{"compound": "NH₄Ge₃O₈B", "space_group": "P1̄, triclinic", "method": "r2SCAN shifted to the HSE06 gap", "long-wavelength refractive index": 1.64, "ε_∞": 2.68, "index of refraction at 589 nm": 1.65, "birefringence in the long-wavelength limit": 0.017, "Δn at 589 nm": 0.018, "Abbe number": 58}
{"compound": "C32H24N2O8Rh2", "space_group": "C2/m", "method": "r2SCAN+rVV10 shifted to the HSE06 gap", "long-wavelength refractive index": 1.78, "ε_∞": 3.16, "index of refraction at 589 nm": 1.86, "birefringence in the long-wavelength limit": 0.304, "Δn at 589 nm": 0.420, "Abbe number": 7.6}
{"compound": "Sr₂MnO₆H₆", "space_group": "P2₁/c, monoclinic", "method": "r2SCAN+U shifted to the HSE06 gap", "long-wavelength refractive index": 1.68, "ε_∞": 2.83, "index of refraction at 589 nm": 1.70, "birefringence in the long-wavelength limit": 0.007, "Δn at 589 nm": 0.007, "Abbe number": 52}
{"compound": "C24H26Cl2CoN4O16", "space_group": "P-1", "method": "r2SCAN+rVV10 shifted to the HSE06 gap", "long-wavelength refractive index": 1.79, "ε_∞": 3.21, "index of refraction at 589 nm": 1.86, "birefringence in the long-wavelength limit": 0.251, "Δn at 589 nm": 0.287, "Abbe number": 11}